First-principles data

pristine GaN (101̄0) facet, C atom (in C2H7Si; bonded to 3 H and Si; one of 2 alike) of reacted SiHMe3 (split into C2H7Si (on N) and CH3 (on Ga)), adsorbed at an areal density of 1.01/nm²
functional: r2SCAN on r2SCAN+rVV10 geometries
remark: other products may be lower
Q_Bader of C (ground state): -0.83 e
C Bader charge (core-hole state, incl. hole charge): -1.44 e
adsorbate's uptake of Bader electrons in response to core ionisation (overstates the charge transfer): 0.19
full span of initial-state C 1s XPS shifts within the set of like atoms (highest − lowest): 0.07 eV

diffusion of the interstitial N along the coincidence interface of RhAl(110) with O-terminated α-quartz SiO2(0001), matched at 10:6 surface cells, rotated by 0°, SiO2 strained by 0.9% and -1.1%
functional: RPBE
remark: the same calculation in r2SCAN missed its lab check; an idealized interface; metastable, as the host can rebuild around the defect
migration activation energy Ea,m parallel to [001]: 2.21 eV
migration activation energy Ea,m parallel to [11̄0]: 1.91 eV
lowest-direction migration energy relative to bulk: 1.76 eV
migration barrier in the easiest direction minus the bulk's, plus the segregation energy: -1.17 eV